Computed values

ScCl3⁻ + NH3 channel of dissociative attachment to ScCl3(NH3) in the gas phase
functional: CCSD(T)//ωB97X-D3(BJ)
remark: not checked against measurements
thermochemical threshold at 0 K: -0.10 eV